According to binary-encounter-Bethe (BEB) theory on G0W0 levels//ωB97X-D3(BJ), gaseous VCl3(SH) (name: trichloro(sulfanyl)vanadium) (remark: not checked against measurements) has a total cross section for ionization by electron impact at 70 eV of 17.5 Å², a total cross section for ionization by electron impact at 100 eV of 16.9 Å², a total cross section for ionization by electron impact at 200 eV of 13.2 Å², a total cross section for ionization by electron impact at 500 eV of 7.67 Å² and a total cross section for ionization by electron impact at 1000 eV of 4.62 Å². According to binary-encounter-Bethe (BEB) theory on G0W0 levels//ωB97X-D3(BJ), gaseous HfCp(OH)3 (name: (cyclopentadienyl)trihydroxohafnium) (remark: not checked against measurements) has a total cross section for ionization by electron impact at 70 eV of 22.5 Å², a total cross section for ionization by electron impact at 100 eV of 22.2 Å², a total cross section for ionization by electron impact at 200 eV of 18.1 Å², a total cross section for ionization by electron impact at 500 eV of 10.8 Å² and a total cross section for ionization by electron impact at 1000 eV of 6.62 Å². According to binary-encounter-Bethe (BEB) theory on G0W0 levels//ωB97X-D3(BJ), gaseous Hf(NMe2)(OH)3 (name: (dimethylamido)trihydroxohafnium) (remark: not checked against measurements) has a total cross section for ionization by electron impact at 70 eV of 19.6 Å², a total cross section for ionization by electron impact at 100 eV of 19.4 Å², a total cross section for ionization by electron impact at 200 eV of 15.8 Å², a total cross section for ionization by electron impact at 500 eV of 9.53 Å² and a total cross section for ionization by electron impact at 1000 eV of 5.84 Å². According to binary-encounter-Bethe (BEB) theory on G0W0 levels//ωB97X-D3(BJ), gaseous TaCl5(PMe3) (name: pentachloro(trimethylphosphine)tantalum) (remark: not checked against measurements) has a total cross section for ionization by electron impact at 70 eV of 35.4 Å², a total cross section for ionization by electron impact at 100 eV of 33.7 Å², a total cross section for ionization by electron impact at 200 eV of 25.9 Å², a total cross section for ionization by electron impact at 500 eV of 14.8 Å² and a total cross section for ionization by electron impact at 1000 eV of 8.88 Å². According to binary-encounter-Bethe (BEB) theory on G0W0 levels//ωB97X-D3(BJ), gaseous Mn(CF3)(CO)5 (name: pentacarbonyl(trifluoromethyl)manganese) (remark: not checked against measurements) has a total cross section for ionization by electron impact at 70 eV of 22.2 Å², a total cross section for ionization by electron impact at 100 eV of 23.3 Å², a total cross section for ionization by electron impact at 200 eV of 20.8 Å², a total cross section for ionization by electron impact at 500 eV of 13.4 Å² and a total cross section for ionization by electron impact at 1000 eV of 8.48 Å². According to binary-encounter-Bethe (BEB) theory on G0W0 levels//ωB97X-D3(BJ), gaseous CoCl (name: cobalt monochloride) (remark: not checked against measurements) has a total cross section for ionization by electron impact at 70 eV of 7.45 Å², a total cross section for ionization by electron impact at 100 eV of 7.58 Å², a total cross section for ionization by electron impact at 200 eV of 6.66 Å², a total cross section for ionization by electron impact at 500 eV of 4.36 Å² and a total cross section for ionization by electron impact at 1000 eV of 2.78 Å². According to binary-encounter-Bethe (BEB) theory on G0W0 levels//ωB97X-D3(BJ), gaseous Hdmamp (name: 1-dimethylamino-2-methyl-2-propanol) (remark: not checked against measurements) has a total cross section for ionization by electron impact at 70 eV of 21.6 Å², a total cross section for ionization by electron impact at 100 eV of 21.2 Å², a total cross section for ionization by electron impact at 200 eV of 17.0 Å², a total cross section for ionization by electron impact at 500 eV of 10.0 Å² and a total cross section for ionization by electron impact at 1000 eV of 6.09 Å². According to binary-encounter-Bethe (BEB) theory on G0W0 levels//ωB97X-D3(BJ), gaseous Hf(NMe2)3(OH) (name: tris(dimethylamido)(hydroxo)hafnium) (remark: not checked against measurements) has a total cross section for ionization by electron impact at 70 eV of 33.7 Å², a total cross section for ionization by electron impact at 100 eV of 32.7 Å², a total cross section for ionization by electron impact at 200 eV of 26.0 Å², a total cross section for ionization by electron impact at 500 eV of 15.3 Å² and a total cross section for ionization by electron impact at 1000 eV of 9.25 Å².